DFT results

Within r²SCAN+rVV10, the etch step (*Ge)2(*GeH)Ge(OCH3) + HCl(g) → (*Ge)2GeCl(OCH3) + *GeH2 (HCl breaking the Ge-Ge dimer bond) on H/Ge(100)-(2×1) with H-Ge-Ge-H dimers (1.28 nm² surface cell) is found to have a d(Ge–Cl) of the new bond in the product of 2.20 Å and a d(Ge–H) of the new bond in the product of 1.52 Å.